Computed values

r2SCAN run on V7Ir (I4/mmm, no. 139) finished: real part of the dielectric constant at a wavelength of 633 nm = -2.2, imaginary part of the dielectric function at 633 nm = 31
r2SCAN run on Sr2Ni4GaGe3 (P-4m2, no. 115) finished: real part of the dielectric constant at a wavelength of 633 nm = -8.7, imaginary part of the dielectric function at 633 nm = 11
r2SCAN run on SmCuPb (P6_3mc, no. 186) finished: real part of the dielectric constant at a wavelength of 633 nm = 1.8, imaginary part of the dielectric function at 633 nm = 34
r2SCAN run on TaCuGa (I4/mmm, no. 139) finished: real part of the dielectric constant at a wavelength of 633 nm = 5.7, imaginary part of the dielectric function at 633 nm = 18
r2SCAN run on Sc5Pt4Si6 (Immm) finished: real part of the dielectric constant at a wavelength of 633 nm = 11, imaginary part of the dielectric function at 633 nm = 18
r2SCAN run on Cu3InS4 (Pmn21) finished: real part of the dielectric constant at a wavelength of 633 nm = 1.4, imaginary part of the dielectric function at 633 nm = 0.77
r2SCAN run on Sr2NbO4 (I4/mmm, no. 139) finished: real part of the dielectric constant at a wavelength of 633 nm = 2.0, imaginary part of the dielectric function at 633 nm = 0.61
r2SCAN run on Y4C2SbS (P-6m2) finished: real part of the dielectric constant at a wavelength of 633 nm = 4.5, imaginary part of the dielectric function at 633 nm = 8.5